Relaxed structures from a DFT study of these cases:
- an N vacancy with added H near the interface of Al2O3 on GaN(0001)
- an N vacancy near the interface of Al2O3 on GaN(0001)

They can include metastable forms and reference structures, such as a clean host or a free molecule. Learned potentials proposed many of the starting structures, and made any amorphous part.

A periodic cell (Al52Ga75H4N74O79, charge +3), relaxed in r2SCAN:
284
Lattice="11.4785 0 0 -0.4415 11.47 0 -0.3313 -0.3754 23.6772" pbc="T T T"
N 3.479 0.913 -0.002
N 7.907 5.523 0.036
N 8.784 2.48 0.128
N 2.574 4.029 0.106
N 0.843 10.112 0.061
N 6.581 0.201 0.244
N 0.377 1.715 0.209
N 10.994 4.804 0.164
N 4.79 6.283 0.184
N 7.009 8.577 0.154
N 3.952 9.38 0.213
N 1.72 7.086 0.264
N 10.089 7.851 0.292
N 9.201 10.91 0.304
Ga 5.208 1.515 0.695
Ga 2.196 2.216 0.719
Ga 7.402 3.77 0.689
Ga 10.511 3.028 0.8
Ga 4.359 4.492 0.772
Ga 1.266 5.272 0.821
Ga 9.61 6.035 0.819
Ga 6.598 6.779 0.781
Ga 3.517 7.594 0.833
Ga 0.378 8.385 0.85
Ga 5.716 9.856 0.835
Ga 2.592 10.653 0.76
Ga 11.008 11.366 0.815
Ga 8.339 0.754 0.862
Ga 8.726 9.105 0.893
N 5.2 1.498 2.678
N 2.12 2.254 2.688
N 10.511 3.022 2.747
N 7.408 3.784 2.687
N 4.32 4.539 2.727
N 6.545 6.836 2.741
N 2.554 10.677 2.722
N 11.406 -0.041 2.759
N 8.301 0.742 2.79
N 1.238 5.316 2.758
N 9.619 6.068 2.765
N 3.45 7.61 2.769
N 0.363 8.383 2.785
N 8.736 9.14 2.816
N 5.667 9.906 2.77
Ga 3.442 0.994 3.344
Ga 5.651 3.271 3.341
Ga 6.518 0.238 3.366
Ga 0.362 1.751 3.372
Ga 8.73 2.536 3.376
Ga 2.558 4.031 3.359
Ga 10.947 4.807 3.387
Ga 7.85 5.553 3.373
Ga 4.776 6.323 3.36
Ga 1.681 7.098 3.393
Ga 10.063 7.854 3.394
Ga 6.967 8.62 3.407
Ga 3.884 9.412 3.361
Ga 0.804 10.169 3.403
Ga 9.186 10.934 3.402
N 6.497 0.257 5.32
N 3.403 1.021 5.311
N 0.325 1.771 5.344
N 8.71 2.543 5.339
N 5.62 3.303 5.305
N 2.517 4.066 5.322
N 10.919 4.831 5.346
N 7.834 5.591 5.334
N 4.745 6.359 5.319
N 1.644 7.12 5.349
N 10.037 7.878 5.349
N 3.854 9.437 5.317
N 6.949 8.659 5.356
N 0.761 10.187 5.357
N 9.159 10.95 5.364
Ga 5.169 1.526 5.936
Ga 4.286 4.574 5.925
Ga 6.511 6.871 5.949
Ga 3.421 7.649 5.912
Ga 5.619 9.948 5.946
Ga 2.53 10.71 5.946
Ga 11.357 -0.007 5.984
Ga 8.259 0.756 5.956
Ga 2.086 2.294 5.964
Ga 10.472 3.053 5.96
Ga 7.376 3.816 5.953
Ga 1.196 5.337 5.965
Ga 9.592 6.102 5.979
Ga 0.312 8.4 5.956
Ga 8.721 9.157 5.974
N 8.229 0.762 7.928
N 5.128 1.55 7.89
N 2.05 2.342 7.949
N 10.446 3.078 7.929
N 7.346 3.838 7.913
N 4.241 4.605 7.885
N 6.489 6.909 7.906
N 3.39 7.681 7.871
N 0.288 8.414 7.927
N 8.716 9.164 7.944
N 5.595 9.98 7.903
N 2.495 10.735 7.905
N 11.331 0.005 7.981
N 1.152 5.38 7.96
N 9.572 6.124 7.95
Ga 1.638 7.175 8.438
Ga 3.374 1.048 8.531
Ga 0.283 1.816 8.531
Ga 8.671 2.554 8.521
Ga 5.564 3.331 8.502
Ga 7.797 5.625 8.542
Ga 4.708 6.393 8.451
Ga 6.921 8.712 8.514
Ga 3.83 9.464 8.498
Ga 0.757 10.174 8.534
Ga 9.09 10.952 8.547
Ga 6.441 0.299 8.554
Ga 2.492 4.137 8.565
Ga 10.862 4.85 8.596
Ga 10.028 7.889 8.617
N 5.508 3.363 10.446
N 4.663 6.426 10.377
O 1.672 7.243 10.418
N 3.784 9.487 10.445
N 6.374 0.358 10.521
N 3.302 1.076 10.491
N 0.243 1.802 10.549
N 8.642 2.565 10.459
N 7.751 5.652 10.508
N 6.898 8.773 10.466
N 0.732 10.14 10.523
N 2.432 4.237 10.592
N 10.832 4.844 10.608
N 10.038 7.866 10.602
N 9.079 10.947 10.575
Ga 11.313 -0.029 10.848
Ga 7.294 3.844 11.013
Ga 6.403 6.96 10.974
Ga 2.022 2.387 11.07
Ga 4.271 4.686 11.075
Ga 3.471 7.729 11.085
Ga 5.545 10.035 11.1
Ga 2.478 10.744 11.093
Ga 8.158 0.806 11.166
Ga 5.028 1.631 11.166
Ga 10.348 3.042 11.162
Ga 1.064 5.512 11.164
Ga 8.663 9.136 11.156
Ga 9.494 6.101 11.285
Ga 0.231 8.422 11.429
O 0.551 6.673 12.597
H 8.107 0.801 12.704
O 7.167 3.474 12.818
O 6.263 7.348 12.765
O 1.793 2.545 12.91
O 4.579 4.821 12.928
O 3.652 7.579 12.904
O 5.164 10.079 12.91
O 4.56 2.003 13
O 8.779 8.668 13.016
O 2.439 10.816 12.966
O 10.186 2.822 13.087
O 9.012 6.013 13.109
O -0.003 9.484 13.078
Al 7.764 7.293 13.62
Al 5.509 3.379 13.724
Al 0.291 2.379 13.843
Al 5.112 8.452 13.817
Al 8.428 2.775 13.912
Al 3.832 6.119 13.915
O 0.051 0.578 14.021
Al 0.992 10.759 14.022
Al 3.965 10.937 14.015
Al 10.16 8.948 14.1
Al 3.004 2.312 14.253
Al 0.471 6.402 14.354
O 8.617 1.166 14.757
O 11.056 4.93 14.81
O 2.234 6.103 14.768
O 6.729 8.678 14.842
Al 9.231 5.451 14.875
O 3.074 0.679 15.038
O 6.609 2.75 15.015
O 4.088 3.566 15.013
O 10.562 7.495 15.027
O 4.033 9.409 14.986
O 7.636 6.287 15.111
O 4.936 6.823 15.079
O 5.45 0.371 15.18
Al 10.14 0.366 15.177
O 9.363 10.117 15.182
O 1.354 2.631 15.28
O 8.739 3.819 15.303
Al 7.003 0.996 15.561
O 0.934 10.079 15.577
Al 7.836 9.558 15.92
Al 6.456 7.277 16.02
Al 4.196 0.677 16.444
Al 2.371 6.374 16.548
O 10.679 1.256 16.599
Al 7.421 3.448 16.606
Al -0.277 4.87 16.595
O 7.138 10.971 16.588
Al 4.403 3.893 16.716
Al 4.048 9.082 16.688
Al 0.855 1.945 16.808
O 9.616 5.721 16.845
O 0.689 6.244 16.889
O 2.554 8.107 16.911
O 8.174 8.127 16.856
Al 9.851 7.502 17.034
Al 1.095 9.23 17.025
O 6.864 1.798 17.182
O 4.065 2.235 17.328
O 6.04 4.436 17.322
O 5.403 8.043 17.323
O 3.28 5.116 17.402
O 0.049 3.405 17.508
O -0.577 8.862 17.47
O 3.997 10.713 17.491
O 8.739 3.615 17.887
Al 9.894 2.292 17.953
Al 7.357 0.415 18.088
O 1.764 1.237 18.095
O 8.861 1 18.633
O 1.703 9.828 18.608
Al 9.127 5.255 18.672
O 9.807 7.12 18.912
Al 3.472 2.279 19.04
Al 5.165 7.662 19.053
Al 10.362 9.243 19.142
Al 5.968 4.639 19.215
O 6.011 10.895 19.243
Al 1.668 -0.072 19.316
O 2.223 3.602 19.326
O -0.488 10.935 19.341
O 10.81 4.909 19.375
Al 3.019 5.267 19.376
O 4.733 5.989 19.351
O 1.761 6.584 19.439
O 3.848 8.782 19.431
O 8.786 10.034 19.407
Al 4.193 10.626 19.412
O 10.844 2.063 19.489
Al 0.414 3.472 19.494
O 3.526 0.584 19.682
O 4.907 3.267 19.664
O 7.612 5.18 19.666
Al 2.036 8.38 19.702
Al 10.053 0.428 19.766
Al -0.118 6.605 19.799
O 6.569 8.135 19.923
Al 7.179 9.731 19.893
O 0.183 8.419 20.1
O 1.675 -0.283 21.194
O 6.806 2.087 21.331
O 0.614 3.666 21.345
O 3.141 5.11 21.285
O 9.402 0.629 21.432
O 4.076 10.591 21.361
O 5.879 4.785 21.51
O 10.808 6.281 21.532
O 2.109 8.628 21.501
O 3.487 2.298 21.558
Al 5.323 2.949 21.598
O 9.037 3.852 21.577
Al 3.269 0.455 21.722
Al 7.675 5.141 21.658
O 8.079 6.932 21.705
O 4.899 7.629 21.739
O 7.291 9.782 21.657
O 10.103 9.265 21.756
Al 0.547 9.584 21.806
Al 8.409 2.136 21.925
Al 2.318 3.648 21.915
Al 6.692 8.083 21.895
Al 10.661 4.519 21.984
Al 4.546 5.893 22.011
Al 3.735 8.985 22.047
Al 9.692 7.523 22.142
Al 8.825 10.472 22.171
H 6.283 -0.205 22.9
H 0.018 1.318 22.865
H 1.387 6.742 22.921
N 5.313 2.894 23.655

A periodic cell (Al52Ga75H5N74O79, charge +4), relaxed in HSE06:
285
Lattice="11.4785 0 0 -0.4415 11.47 0 -0.3313 -0.3754 23.6772" pbc="T T T"
N 3.479 0.92 0.007
N 7.903 5.528 0.039
N 8.782 2.485 0.136
N 2.571 4.035 0.114
N 0.844 10.121 0.07
N 0.377 1.722 0.221
N 10.994 4.811 0.172
N 4.789 6.291 0.181
N 7.005 8.584 0.157
N 3.948 9.386 0.211
N 6.58 0.205 0.252
N 1.718 7.093 0.272
N 10.089 7.858 0.288
N 9.204 10.916 0.305
Ga 5.208 1.521 0.701
Ga 2.196 2.222 0.726
Ga 7.4 3.775 0.692
Ga 10.51 3.033 0.805
Ga 4.358 4.5 0.773
Ga 1.266 5.279 0.828
Ga 9.607 6.042 0.816
Ga 6.595 6.786 0.78
Ga 3.515 7.6 0.834
Ga 5.713 9.861 0.837
Ga 2.593 10.66 0.765
Ga 11.007 11.374 0.823
Ga 8.339 0.757 0.865
Ga 0.376 8.391 0.852
Ga 8.725 9.111 0.889
N 5.2 1.5 2.685
N 2.122 2.255 2.696
N 7.407 3.785 2.692
N 4.321 4.542 2.73
N 6.543 6.838 2.742
N 2.555 10.678 2.729
N 11.405 -0.039 2.767
N 8.301 0.743 2.794
N 10.511 3.024 2.753
N 1.238 5.318 2.766
N 9.617 6.07 2.764
N 3.45 7.612 2.773
N 0.362 8.386 2.788
N 8.734 9.142 2.816
N 5.664 9.907 2.773
Ga 3.444 0.996 3.346
Ga 5.651 3.273 3.342
Ga 6.518 0.238 3.366
Ga 0.362 1.753 3.373
Ga 8.729 2.537 3.375
Ga 2.559 4.032 3.359
Ga 10.945 4.81 3.384
Ga 7.849 5.555 3.37
Ga 4.776 6.324 3.36
Ga 1.681 7.101 3.393
Ga 10.061 7.856 3.389
Ga 6.966 8.621 3.404
Ga 3.884 9.413 3.364
Ga 0.805 10.171 3.403
Ga 9.185 10.934 3.402
N 6.497 0.253 5.323
N 3.406 1.018 5.317
N 8.711 2.54 5.342
N 5.62 3.299 5.311
N 2.521 4.063 5.326
N 10.919 4.829 5.346
N 7.834 5.588 5.334
N 4.745 6.356 5.326
N 10.035 7.875 5.348
N 3.854 9.434 5.325
N 0.328 1.77 5.35
N 1.645 7.118 5.355
N 6.947 8.656 5.357
N 0.762 10.185 5.361
N 9.158 10.947 5.368
Ga 5.172 1.521 5.937
Ga 7.378 3.813 5.948
Ga 4.288 4.569 5.922
Ga 6.512 6.867 5.944
Ga 3.422 7.646 5.909
Ga 0.309 8.398 5.946
Ga 5.62 9.945 5.943
Ga 2.531 10.709 5.942
Ga 11.358 -0.009 5.977
Ga 8.257 0.753 5.951
Ga 2.091 2.291 5.96
Ga 10.473 3.051 5.952
Ga 1.197 5.331 5.955
Ga 9.591 6.098 5.972
Ga 8.719 9.152 5.965
N 8.225 0.755 7.929
N 5.133 1.538 7.899
N 10.451 3.074 7.927
N 7.352 3.83 7.914
N 4.248 4.596 7.892
N 6.491 6.9 7.909
N 3.388 7.675 7.882
N 0.284 8.408 7.924
N 8.711 9.153 7.94
N 5.595 9.973 7.91
N 2.496 10.73 7.91
N 11.333 -0.001 7.985
N 2.06 2.336 7.953
N 1.155 5.37 7.957
N 9.57 6.116 7.95
Ga 4.713 6.384 8.435
Ga 1.628 7.164 8.411
Ga 3.379 1.041 8.532
Ga 0.291 1.814 8.511
Ga 8.677 2.545 8.507
Ga 5.574 3.318 8.494
Ga 7.797 5.615 8.537
Ga 6.918 8.702 8.509
Ga 3.831 9.463 8.489
Ga 0.759 10.165 8.521
Ga 9.087 10.941 8.525
Ga 6.444 0.288 8.562
Ga 2.496 4.131 8.559
Ga 10.865 4.847 8.585
Ga 10.022 7.88 8.601
N 5.527 3.345 10.446
N 4.666 6.417 10.378
O 1.658 7.235 10.418
N 6.376 0.338 10.55
N 3.311 1.064 10.507
N 0.26 1.794 10.534
N 8.662 2.55 10.451
N 7.743 5.633 10.515
N 6.891 8.757 10.467
N 3.776 9.475 10.454
N 0.731 10.133 10.521
N 9.083 10.927 10.55
N 2.441 4.236 10.599
N 10.839 4.844 10.608
N 10.029 7.85 10.596
Ga 11.31 -0.032 10.791
Ga 7.312 3.816 11.006
Ga 6.405 6.95 10.972
Ga 3.45 7.703 10.986
Ga 2.031 2.383 11.061
Ga 10.375 3.035 11.124
Ga 4.287 4.668 11.054
Ga 8.656 9.126 11.138
Ga 5.541 10.011 11.12
Ga 2.471 10.738 11.1
Ga 8.178 0.787 11.151
Ga 5.034 1.624 11.169
Ga 1.065 5.501 11.18
Ga 9.487 6.087 11.278
Ga 0.206 8.425 11.402
O 0.604 6.659 12.634
H 8.21 0.764 12.694
O 7.235 3.372 12.822
O 6.222 7.344 12.769
O 1.818 2.547 12.904
O 4.729 4.826 12.873
O 3.565 7.459 12.925
O 5.109 9.992 12.922
O 4.557 2.069 13.02
O 8.744 8.647 13
O 2.416 10.761 12.986
O 10.256 2.818 13.065
O 8.994 5.995 13.102
O -0.024 9.441 13.078
H 2.78 7.808 13.365
Al 7.743 7.267 13.605
Al 5.598 3.385 13.668
Al 0.335 2.341 13.84
Al 8.577 2.769 13.848
Al 5.146 8.395 13.887
O 0.041 0.56 14.014
Al 0.94 10.723 13.998
Al 3.947 10.885 14.044
Al 10.12 8.918 14.081
Al 3.035 2.357 14.244
Al 3.901 5.739 14.163
Al 0.448 6.375 14.397
O 8.608 1.205 14.745
O 11.026 4.908 14.83
O 2.238 6.133 14.808
Al 9.208 5.454 14.887
O 6.714 8.679 14.866
O 3.167 0.731 15.017
O 3.979 3.877 14.967
O 10.534 7.481 15.015
O 3.988 9.334 14.992
O 6.42 2.801 15.119
O 7.626 6.298 15.104
O 4.966 6.785 15.081
O 9.351 10.116 15.15
O 5.507 0.291 15.161
Al 10.124 0.365 15.18
O 1.382 2.61 15.271
O 8.667 3.816 15.256
Al 7.002 1.03 15.558
O 0.967 10.11 15.574
Al 7.836 9.564 15.919
Al 6.483 7.283 16.057
Al 4.264 0.697 16.426
O 10.686 1.265 16.583
Al 7.385 3.461 16.61
Al -0.319 4.875 16.618
Al 2.325 6.4 16.607
O 7.194 11.001 16.578
Al 4.421 3.954 16.718
Al 4.029 9.083 16.723
Al 0.862 1.954 16.806
O 9.577 5.723 16.831
O 0.633 6.272 16.853
O 2.522 8.127 16.935
O 8.16 8.128 16.852
Al 9.841 7.501 17.048
Al 1.076 9.265 17.029
O 6.865 1.792 17.189
O 4.066 2.281 17.256
O 5.387 8.036 17.329
O 6.041 4.475 17.352
O 3.274 5.152 17.416
O 0.05 3.407 17.491
O 10.88 8.884 17.457
O 4.009 10.732 17.478
Al 9.9 2.303 17.947
O 8.742 3.621 17.856
Al 7.381 0.414 18.086
O 1.783 1.273 18.102
O 8.873 1.016 18.634
O 1.693 9.855 18.604
Al 9.114 5.254 18.676
O 9.797 7.106 18.893
Al 3.452 2.292 18.988
Al 5.158 7.677 19.071
Al 10.376 9.284 19.139
O 6.023 10.898 19.233
Al 1.681 -0.045 19.324
O 2.218 3.618 19.318
Al 5.957 4.651 19.256
O 10.816 4.917 19.339
O -0.48 10.969 19.341
Al 3.02 5.276 19.395
O 4.726 6.006 19.373
O 1.757 6.597 19.418
O 3.839 8.807 19.41
O 8.794 10.05 19.411
Al 4.2 10.647 19.417
O 10.848 2.083 19.481
Al 0.417 3.486 19.5
O 4.879 3.277 19.647
O 3.535 0.608 19.666
O 7.615 5.171 19.677
Al 2.025 8.397 19.691
Al 10.058 0.454 19.775
Al -0.129 6.612 19.787
O 6.566 8.152 19.926
Al 7.189 9.741 19.9
O 0.175 8.421 20.073
O 1.682 -0.265 21.195
O 6.803 2.114 21.334
O 0.615 3.686 21.343
O 3.135 5.12 21.29
O 9.4 0.642 21.435
O 4.068 10.604 21.353
O 5.872 4.79 21.494
O 10.796 6.283 21.516
O 2.1 8.645 21.487
O 3.489 2.307 21.577
Al 5.312 2.954 21.608
O 9.04 3.86 21.587
Al 3.27 0.47 21.733
Al 7.675 5.144 21.668
O 8.075 6.939 21.707
O 4.893 7.643 21.734
O 7.303 9.786 21.66
O 10.118 9.276 21.755
Al 0.552 9.607 21.82
Al 8.402 2.149 21.935
Al 2.318 3.656 21.923
Al 6.692 8.092 21.901
Al 10.66 4.528 21.995
Al 4.544 5.904 22.008
Al 3.726 8.998 22.045
Al 9.691 7.531 22.138
Al 8.835 10.48 22.171
H 6.282 -0.202 22.91
H 0.017 1.324 22.88
H 1.384 6.746 22.931
N 5.312 2.901 23.664

A periodic cell (Al52Ga75H5N74O79, charge +3, net moment 1 μB), relaxed in HSE06:
285
Lattice="11.4785 0 0 -0.4415 11.47 0 -0.3313 -0.3754 23.6772" pbc="T T T"
N 7.865 5.514 0.047
N 8.748 2.475 0.131
N 2.534 4.02 0.091
N 0.806 10.107 0.062
N 6.545 0.188 0.246
N 0.343 1.708 0.212
N 10.961 4.804 0.154
N 4.756 6.28 0.186
N 6.965 8.572 0.16
N 3.905 9.372 0.201
N 1.687 7.077 0.275
N 10.048 7.854 0.305
N 9.165 10.918 0.284
Ga 5.169 1.5 0.683
Ga 2.165 2.21 0.713
Ga 7.361 3.757 0.688
Ga 10.481 3.025 0.792
Ga 4.32 4.482 0.762
Ga 1.234 5.259 0.821
Ga 9.577 6.026 0.815
Ga 6.562 6.769 0.783
Ga 3.484 7.584 0.835
Ga 0.345 8.373 0.849
Ga 5.67 9.845 0.832
Ga 2.556 10.644 0.759
Ga 10.972 11.358 0.813
Ga 8.304 0.748 0.861
Ga 8.687 9.112 0.886
N 5.186 1.465 2.676
N 2.113 2.223 2.688
N 10.501 2.993 2.744
N 7.396 3.75 2.692
N 4.308 4.508 2.729
N 6.531 6.805 2.747
N 2.544 10.644 2.725
N 8.288 0.714 2.79
N 1.229 5.28 2.766
N 9.61 6.035 2.767
N 3.438 7.579 2.776
N 0.352 8.349 2.787
N 8.721 9.114 2.813
N 5.648 9.874 2.771
N 10.952 11.397 2.757
Ga 3.434 0.96 3.344
Ga 5.641 3.235 3.34
Ga 6.508 0.205 3.365
Ga 0.354 1.72 3.366
Ga 8.725 2.505 3.379
Ga 2.551 3.994 3.367
Ga 10.938 4.771 3.392
Ga 7.84 5.519 3.37
Ga 4.765 6.289 3.363
Ga 1.672 7.062 3.397
Ga 10.05 7.823 3.388
Ga 6.955 8.589 3.405
Ga 3.873 9.377 3.371
Ga 0.795 10.134 3.4
Ga 9.175 10.904 3.4
N 6.512 0.202 5.323
N 3.421 0.964 5.315
N 0.343 1.719 5.338
N 8.735 2.491 5.348
N 5.638 3.245 5.312
N 2.535 4.004 5.341
N 7.846 5.536 5.335
N 4.754 6.304 5.332
N 10.048 7.823 5.349
N 3.866 9.376 5.334
N 10.934 4.771 5.359
N 1.658 7.06 5.362
N 6.957 8.606 5.357
N 0.777 10.128 5.354
N 9.171 10.899 5.357
Ga 5.187 1.466 5.943
Ga 4.31 4.514 5.93
Ga 6.527 6.816 5.948
Ga 3.433 7.589 5.93
Ga 2.544 10.654 5.947
Ga 11.376 -0.062 5.973
Ga 8.276 0.701 5.959
Ga 2.1 2.223 5.975
Ga 10.501 2.988 5.981
Ga 7.399 3.758 5.956
Ga 1.214 5.273 5.97
Ga 9.605 6.042 5.975
Ga 0.325 8.343 5.953
Ga 8.732 9.108 5.967
Ga 5.635 9.894 5.952
N -0.099 -0.077 7.943
N 8.272 0.692 7.928
N 5.174 1.468 7.905
N 7.4 3.761 7.922
N 4.297 4.526 7.9
N 6.526 6.833 7.909
N 3.413 7.596 7.918
N 0.323 8.33 7.931
N 8.743 9.099 7.931
N 5.627 9.909 7.916
N 2.534 10.659 7.906
N 2.088 2.234 7.968
N 10.512 2.988 7.968
N 1.199 5.285 7.986
N 9.605 6.037 7.951
Ga 1.651 7.081 8.444
Ga 8.727 2.471 8.53
Ga 5.626 3.243 8.502
Ga 2.55 4.02 8.546
Ga 4.76 6.316 8.465
Ga 6.956 8.636 8.516
Ga 3.862 9.399 8.5
Ga 0.788 10.106 8.531
Ga 9.161 10.889 8.548
Ga 6.499 0.224 8.573
Ga 3.427 0.956 8.552
Ga 0.329 1.684 8.594
Ga 10.901 4.775 8.604
Ga 7.83 5.549 8.551
Ga 10.044 7.814 8.584
N 4.734 6.343 10.414
N 3.403 0.954 10.533
N 8.739 2.476 10.476
N 5.614 3.26 10.451
N 7.789 5.557 10.526
O 1.675 7.079 10.55
N 6.938 8.678 10.463
N 3.831 9.393 10.46
N 0.822 10.03 10.479
N 9.163 10.88 10.507
N 6.456 0.274 10.559
N 0.324 1.627 10.622
N 2.559 4.054 10.559
N 10.054 7.783 10.553
N 10.886 4.78 10.659
Ga 7.391 3.736 11.023
Ga 3.499 7.627 10.992
Ga 2.102 2.231 11.101
Ga 10.465 2.927 11.145
Ga 4.375 4.574 11.052
Ga 6.481 6.884 11.06
Ga 8.71 9.114 11.101
Ga 5.606 9.944 11.109
Ga 2.525 10.639 11.135
Ga 8.269 0.697 11.179
Ga 5.115 1.551 11.198
Ga 1.194 5.246 11.175
Ga -0.552 11.231 11.155
Ga 9.498 6.061 11.298
Ga 0.223 8.396 11.327
H 8.356 0.657 12.723
O 7.341 3.312 12.847
O 6.424 7.362 12.843
O -0.292 10.227 12.826
O 4.899 4.815 12.852
O 3.684 7.481 12.921
O 8.92 8.865 12.927
O 5.19 9.967 12.905
O 4.651 2.08 13.045
O 1.932 2.435 12.951
O 2.469 10.734 13.042
O 10.409 2.829 13.092
O 8.948 6.106 13.132
O 0.25 7.697 13.102
H 2.966 7.939 13.381
Al 5.715 3.369 13.709
Al 7.991 7.581 13.679
Al 0.461 2.39 13.921
Al 8.74 2.875 13.879
Al 0.809 6.252 13.892
Al 5.272 8.397 13.886
Al 0.95 10.821 14.021
Al 4.077 5.714 14.128
Al 10.387 9.036 14.084
Al 4.044 10.918 14.051
Al 3.135 2.329 14.32
O 0.205 0.708 14.397
O 2.387 6.073 14.682
O 8.669 1.357 14.821
O -0.304 5.278 14.789
Al 9.337 5.739 14.902
O 6.889 8.592 14.871
O 5.634 0.418 14.984
O 4.114 3.89 14.958
O 4.167 9.389 14.998
O 3.265 0.698 15.114
O 8.947 4.026 15.137
O 5.003 6.835 15.086
O 9.581 7.632 15.09
O 6.613 2.986 15.228
O 0.591 9.543 15.192
O 9.404 10.236 15.172
Al 10.144 0.476 15.306
O 1.502 2.785 15.318
Al 7.051 1.162 15.605
O 7.49 5.949 15.602
Al 7.937 9.605 15.93
Al 6.461 7.294 16.173
Al 7.465 4.227 16.282
Al 4.58 0.84 16.506
Al 2.44 6.525 16.454
O 7.282 11.069 16.547
Al -0.139 5.223 16.585
O 10.649 1.531 16.652
O 0.725 6.729 16.748
Al 4.065 9.183 16.721
Al 4.36 4.014 16.756
O 2.608 8.226 16.782
Al 0.906 8.908 16.849
Al 0.856 2.214 16.862
O 9.717 5.83 16.91
Al 9.552 7.601 17.105
O 7.911 8.25 17.079
O 6.206 1.437 17.21
O 3.856 2.394 17.238
O 5.946 4.556 17.382
O 3.189 5.241 17.375
O 5.306 8.047 17.367
O 10.682 8.928 17.419
O 0.21 3.758 17.477
O 4.033 10.779 17.485
O 8.576 3.788 17.713
Al 9.653 2.428 17.886
Al 7.201 0.343 18.068
O 1.647 1.43 18.203
O 1.511 9.802 18.417
O 8.64 1.141 18.58
Al 9.072 5.317 18.708
Al 3.347 2.32 18.983
O 9.664 7.156 18.965
Al 5.067 7.691 19.097
Al 10.337 9.415 19.098
Al 1.615 -0.054 19.215
Al 5.897 4.648 19.239
O 5.974 10.811 19.271
O -0.575 11.104 19.27
O 10.644 2.245 19.361
Al 0.348 3.558 19.442
O 2.174 3.698 19.366
O 10.715 4.976 19.442
Al 2.921 5.352 19.403
O 4.638 6.016 19.397
O 1.642 6.654 19.415
O 3.739 8.837 19.405
O 8.735 10.146 19.382
Al 4.161 10.661 19.41
O 3.457 0.588 19.611
Al 1.927 8.457 19.645
Al 9.92 0.562 19.676
O 4.831 3.264 19.662
O 7.556 5.17 19.699
Al -0.236 6.689 19.829
O 6.503 8.113 19.945
Al 7.169 9.683 19.883
O 0.085 8.508 20.059
O 1.621 -0.301 21.125
O 6.755 2.115 21.341
O 0.544 3.662 21.321
O 3.048 5.163 21.312
O 4.004 10.612 21.347
O 9.348 0.68 21.385
O 3.416 2.294 21.548
O 5.809 4.791 21.51
O 2.031 8.643 21.462
Al 5.256 2.949 21.574
O 8.984 3.874 21.597
O 10.769 6.336 21.563
O 7.284 9.763 21.644
Al 3.19 0.458 21.697
Al 7.615 5.143 21.667
O 8.025 6.934 21.727
O 4.83 7.649 21.735
O 10.061 9.292 21.766
Al 0.491 9.603 21.804
Al 8.355 2.164 21.931
Al 2.254 3.658 21.883
Al 6.638 8.085 21.905
Al 10.614 4.546 21.963
Al 4.485 5.907 22.008
Al 3.656 8.999 22.027
Al 8.794 10.513 22.14
Al 9.627 7.554 22.16
H 6.249 -0.221 22.904
H -0.015 1.316 22.871
H 1.354 6.727 22.934
N 3.101 0.526 23.663
N 5.269 2.882 23.657
